{"formula": "CaAs2P", "sg": "No. 2", "case": "(10-1) face", "xc": "r²SCAN+rVV10", "workfunction [eV]": 4.7}
{"formula": "ZrNiZn4", "sg": "Cmcm", "case": "(041) surface, no spin", "xc": "r2SCAN", "workfunction [eV]": 4.3}
{"formula": "titanium tantalum carbide TiTa5C6", "sg": "No. 12", "case": "(10-1) face", "xc": "r2SCAN", "workfunction [eV]": 3.5}
{"formula": "CaNi3Zn2 intermetallic", "sg": "No. 65", "case": "(100) face, without spin polarization", "xc": "r2SCAN", "workfunction [eV]": 3.8}
{"formula": "Ti5ON4", "sg": "No. 71", "case": "(105) face", "xc": "r2SCAN", "workfunction [eV]": 2.7}
{"formula": "Fe6Ga intermetallic", "sg": "No. 12", "case": "(11-2) face", "xc": "r2SCAN", "workfunction [eV]": 4.7}
{"formula": "ThNb2C2", "sg": "C2/c", "case": "(11-1) surface", "xc": "r2SCAN", "workfunction [eV]": 2.6}
{"formula": "titanium vanadium germanide Ti4VGe3", "sg": "No. 162", "case": "(11-22) face", "xc": "r2SCAN", "workfunction [eV]": 4.1}
{"formula": "MnPd3O8", "sg": "P2/m", "case": "(101) surface", "xc": "r2SCAN", "workfunction [eV]": 7.3}
{"formula": "ZrGe2", "sg": "Cmcm", "case": "(131) surface", "xc": "r2SCAN", "workfunction [eV]": 4.3}
{"formula": "Fe8Co2Ga intermetallic", "sg": "No. 12", "case": "(20-1) face", "xc": "r2SCAN", "workfunction [eV]": 4.6}
{"formula": "yttrium gallium nitride Y6Ga2N", "sg": "No. 225", "case": "(111) face", "xc": "PBEsol", "workfunction [eV]": 3.5}
{"formula": "Sc5MgCo4 intermetallic", "sg": "No. 166", "case": "(0001) face", "xc": "r2SCAN", "workfunction [eV]": 3.1}
{"formula": "Sc2Au2Sn", "sg": "P4/mbm", "case": "(310) surface", "xc": "r2SCAN", "workfunction [eV]": 4.1}
{"formula": "Fe13Co2 intermetallic", "sg": "No. 12", "case": "(11-1) face", "xc": "r2SCAN", "workfunction [eV]": 4.0}
{"formula": "Y2GaSn intermetallic", "sg": "No. 11", "case": "(111) face", "xc": "r2SCAN", "workfunction [eV]": 3.8}